DFT results

[r2SCAN] zinc-blende BeO: formation energy = -2.97 eV per atom; vs experimental value: BeO (α, P63mc): formation enthalpy = -145.4 kcal/mol (298 K)
[PBEsol] NiPtLi12 (space group P2/m): formation energy = -0.06 eV per atom
[TM] ZnAlSbTe (space group R3m) (remark: doubtful: it includes the strain energy of another functional's geometry): formation energy = -0.18 eV per atom
[LDA] BaPtTeO6 (space group P312) (remark: doubtful: it includes the strain energy of another functional's geometry): formation energy = -1.78 eV per atom
[PBEsol] Cs2LiCrBr6 (space group P-3m1): formation energy = -1.54 eV per atom
[r2SCAN] RhCu2 (space group P-3m1): formation energy = 0.03 eV per atom
[rVV10] Hf4PtS10 (space group C2/m), two-dimensional (2D) nanosheet, 1 layer: formation energy = -1.33 eV per atom
[PBEsol+D3(BJ)] MgGaAlSeS2Te (space group P1): formation energy = -0.89 eV per atom
[HSE06] Ba3Zn2Sn4 (space group C2/m): formation energy = -0.62 eV per atom
[r2SCAN] Ti3Pt2NiSi3 (space group P3m1): formation energy = -0.96 eV per atom
[LDA] Ti3Pd2PtGe2Si (space group Amm2) (remark: doubtful: it includes the strain energy of another functional's geometry): formation energy = -0.83 eV per atom
[WC] ordered Mg0.4Cd0.6Te (space group Imm2) (remark: doubtful: it includes the strain energy of another functional's geometry): formation energy = -0.52 eV per atom
[r2SCAN] Mo4N3 (space group Imm2): formation energy = -0.47 eV per atom
[r2SCAN] Zr2TiV3N8 (space group Cm): formation energy = -1.41 eV per atom
[PBEsol] MnPt3Cu (space group Cmcm) (remark: not the ground state): formation energy = -0.24 eV per atom
[optPBE-vdW] NbRhNi (space group Amm2): formation energy = -0.37 eV per atom
[r2SCAN] Mg4VO5 (space group I4/m) (remark: not the ground state): formation energy = -2.80 eV per atom
[PBEsol] Rh3Co7 (space group Amm2): formation energy = 0.05 eV per atom
[HSE06] Ti3MoCo2Si3 (space group Amm2) (remark: doubtful: it includes the strain energy of another functional's geometry): formation energy = -0.65 eV per atom
[HSE06] SnZnSSe (space group P3m1), two-dimensional (2D) nanosheet, 1 layer (remark: doubtful: it includes the strain energy of another functional's geometry): formation energy = -0.54 eV per atom
[PBEsol] ordered PdSe0.25S1.75 (space group R3): formation energy = -0.29 eV per atom
[rVV10] ZnAs2F12 (space group P-1), two-dimensional (2D) nanosheet, 1 layer: formation energy = -2.14 eV per atom
[r2SCAN] MnPdS2 (space group R-3m): formation energy = -0.61 eV per atom
[HSE06] La2Ni2Zn (space group Immm) (remark: doubtful: it includes the strain energy of another functional's geometry): formation energy = -0.34 eV per atom